When 2H-tin disulfide [P-3m1, #164] is calculated with sX-LDA, the calculated bandgap is 1.91 eV. In experiments on it, the band gap is 2.1 eV (n-type).
We ran r2SCAN+SOC on MgV4InN2 [P-6m2, #187] and found that its formation energy per atom is -0.66 eV atom⁻¹.
When Cd2Zn4Se4STe [P1] is calculated with r²SCAN (remark: without LO-TO splitting), the top zone-centre optical mode is 301 cm⁻¹.
When aluminum phosphide [P42/mnm, #136] is calculated with r2SCAN+D3(BJ), the cell volume per atom is 21.2 Å3/atom.
When Cu2Al3 [P-3m1, #164] is calculated with PET-OMat-S (machine-learned potential) (remark: without LO-TO splitting), the top zone-centre optical mode is 345 cm⁻¹.
When ZnHgSeTe [P3m1, #156] (+3% biaxial strain in the (001) plane, other dimensions held) is calculated with PBEsol (remark: without LO-TO splitting), the top zone-centre optical mode is 202 cm⁻¹.
When Sr3Ca3GeO8 [C2/m] (+1.5% biaxial strain in the (001) plane) is calculated with r²SCAN, the ε_s is 16.7.
We ran GW (G0W0 from r2SCAN) on NiO2F2 [P-1, #2] (on the lattice of PdO2F2) and found that its calculated bandgap is 2.38 eV.